crystal, symmetry, system, method, remark, result
tetragonal AgCl6Cs2Sc, "P4/mmm, tetragonal", "P4/mmm-ordered, unlike-pair fraction 67%", r2SCAN, doubtful: it includes the strain energy of another functional's geometry, energy relative to the Fm-3m ordering 20.63 meV/atom
CoNiSi2, Pmc21, -, PBE, doubtful: it includes the strain energy of another functional's geometry, formation energy from the elements -0.5 eV atom⁻¹